Simulation summary

V2Ni4Al3Ga3 in #139 was studied in LDA, where its density of states within about 0.4 eV of the Fermi energy equals 0.529 states/eV per atom.
Co2VSi3 in #115 was studied in PBEsol, where its density of states within about 0.4 eV of the Fermi energy equals 0.457 states/eV per atom.
Mg4ZnCd3Hg4 in P-43m was studied in r2SCAN, where its density of states within about 0.4 eV of the Fermi energy equals 0.365 states/eV per atom.
Within PBEsol, Ta8Zr3Nb in #12 is found to have a density of states within about 0.4 eV of the Fermi energy of 1.379 states/eV per atom, a Hill-averaged shear modulus GH of 49.82 GPa, a Young's modulus E in the Hill approximation of 135.3 GPa, an ω_max(Γ) of the simulation cell of 176.4 cm-1, a ΔE_mix vs. I4/mmm Ta2Nb and I4/mmm Ta2Zr of 19.18 meV atom⁻¹ and a Voigt-Reuss-Hill Poisson ratio ν_VRH of 0.358.
Within PBEsol, Ti2WAl9 in #69 is found to have a density of states within about 0.4 eV of the Fermi energy of 0.299 states/eV per atom, a Hill-averaged shear modulus GH of 103.0 GPa, a Young's modulus E in the Hill approximation of 243.2 GPa, a Voigt-Reuss-Hill Poisson ratio ν_VRH of 0.181, a longitudinal sound speed in the polycrystalline material of 7.457 km/s and an isotropic aggregate VS of 4.654 km/s.
AlSnSeS in #46 was studied in LDA, where its density of states within about 0.4 eV of the Fermi energy equals 0.297 states/eV per atom.
Within PBEsol, Mn2FeHf3Sb6 in #162 is found to have a density of states within about 0.4 eV of the Fermi energy of 0.853 states/eV per atom, a spin polarisation near the Fermi level of -27.40 %, a Hill-averaged shear modulus GH of 44.48 GPa, a Young's modulus E in the Hill approximation of 113.5 GPa, an ω_max(Γ) of the simulation cell of 232.7 cm-1 and a largest atomic spin magnetic moment of 2.996 μB.
V2MoW in Pmmm was studied in mBEEF, where its density of states within about 0.4 eV of the Fermi energy equals 0.907 states/eV per atom and its ΔE_mix vs. Cmmm VMo and Cmmm VW equals -0.214 meV atom⁻¹.
Within PBEsol, Au3Tl2InO6 in C2/m is found to have a density of states within about 0.4 eV of the Fermi energy of 0.265 states/eV per atom, a Hill-averaged shear modulus GH of 24.47 GPa, a Young's modulus E in the Hill approximation of 68.48 GPa, a Voigt-Reuss-Hill Poisson ratio ν_VRH of 0.400, a longitudinal sound speed in the polycrystalline material of 3.698 km/s and an isotropic aggregate VS of 1.513 km/s.
Within PBEsol, Mg6Hf2ZrIn3 in C2/m is found to have a density of states within about 0.4 eV of the Fermi energy of 0.448 states/eV per atom.
Zr8Pt2CuNi in #139 was studied in r²SCAN-L, where its density of states within about 0.4 eV of the Fermi energy equals 0.762 states/eV per atom.
BaSr3Al8 in #156 was studied in HSE06, where its density of states within about 0.4 eV of the Fermi energy equals 0.413 states/eV per atom.
Within r2SCAN, Zr7TiN4 in #44 is found to have a density of states within about 0.4 eV of the Fermi energy of 0.466 states/eV per atom, an ω_max(Γ) of the simulation cell of 549.7 cm-1 and a ΔE_mix vs. P42/mnm Zr2N and P42/mnm Ti2N of 26.80 meV atom⁻¹.
Within r2SCAN, Zr2WMo3N6 in P312 is found to have a density of states within about 0.4 eV of the Fermi energy of 0.313 states/eV per atom.
Within HSE06, Ir2Pd3 in #12 is found to have a density of states within about 0.4 eV of the Fermi energy of 0.876 states/eV per atom.
Within r²SCAN-L, ZrPdAuAl in #44 is found to have a density of states within about 0.4 eV of the Fermi energy of 0.456 states/eV per atom.
Within LDA, CuTi2SbP2 in Pmm2 is found to have a density of states within about 0.4 eV of the Fermi energy of 0.697 states/eV per atom.
Within PBEsol, Mg6NiPtPd4 in #139 is found to have a density of states within about 0.4 eV of the Fermi energy of 0.301 states/eV per atom, a Hill-averaged shear modulus GH of 47.66 GPa, a Young's modulus E in the Hill approximation of 124.9 GPa, an ω_max(Γ) of the simulation cell of 328.9 cm-1, a ΔE_mix vs. P4/mmm Mg3PtPd2 and P4/mmm Mg3NiPd2 of -6.893 meV atom⁻¹ and a Voigt-Reuss-Hill Poisson ratio ν_VRH of 0.310.
Within BEEF-vdW, CaPt5Bi6 in #155 is found to have a density of states within about 0.4 eV of the Fermi energy of 0.491 states/eV per atom.
Pb2TeSe6 in #12 was studied in LDA+SOC (remark: doubtful), where its density of states within about 0.4 eV of the Fermi energy equals 0.315 states/eV per atom.
Within r2SCAN, CaCdCu4O6 in #25 is found to have a density of states within about 0.4 eV of the Fermi energy of 0.283 states/eV per atom, a Hill-averaged shear modulus GH of 30.51 GPa, a Young's modulus E in the Hill approximation of 81.21 GPa, a Voigt-Reuss-Hill Poisson ratio ν_VRH of 0.331, a longitudinal sound speed in the polycrystalline material of 4.556 km/s and an isotropic aggregate VS of 2.290 km/s.
NbMoSi4C6 in #156 was studied in PBEsol, where its density of states within about 0.4 eV of the Fermi energy equals 0.343 states/eV per atom, its spin polarisation near the Fermi level equals 0.75 % and its largest atomic spin magnetic moment equals 0.119 μB.
Pd5Sn7 in #107 (-3% uniaxial strain along [100]) was studied in r2SCAN, where its density of states within about 0.4 eV of the Fermi energy equals 0.347 states/eV per atom, its energy difference ΔE with respect to the unstrained lattice equals 5.808 meV atom⁻¹ and its uniaxial normal stress (compression negative) equals -2.993 GPa.
Hf2Zr3TaCu2 in #107 was studied in PBEsol, where its density of states within about 0.4 eV of the Fermi energy equals 0.921 states/eV per atom, its Hill-averaged shear modulus GH equals 46.22 GPa, its Young's modulus E in the Hill approximation equals 123.7 GPa, its ω_max(Γ) of the simulation cell equals 200.8 cm-1, its ΔE_mix vs. P4/mmm HfZr2Cu and P4/mmm HfTa2Cu equals 24.20 meV atom⁻¹ and its Voigt-Reuss-Hill Poisson ratio ν_VRH equals 0.338.